Q: What does HSE06 give for the B_{i} defect in C (Fd-3m, No. 227) (net charge +1 e) (remark: from a small supercell, whose images affect the defect strongly)?
A: The shortest B–C interatomic distance is 1.32 Å, the radial force constant of the shortest B–C pair is 60.6 eV/Å², the distance from B to each of its 2nd to 3rd closest C neighbors is 1.45 Å and the bond-stretching force constant between boron and each of its 2nd to 3rd closest carbon atoms is 32.4 eV/Å².

Task: estimate the GGA-PBEsol result for the B_{i} defect in 4H-SiC (4H host, defect charge +1) (remark: from a small supercell, whose images affect the defect strongly).
Answer: distance between B and its 3 nearest C neighbours 1.74 Å, B–C bond-stretching force constant (3 nearest C neighbours) 4.3 eV/Å², distance between B and its 3 nearest Si neighbours 2.20 Å, B–Si bond-stretching force constant (3 nearest Si neighbours) 5.8 eV/Å², B–Si distance (4th to 6th nearest Si atoms) 2.29 Å and bond-stretching force constant k between B and its 4th through 6th closest Si atoms 1.9 eV/Å²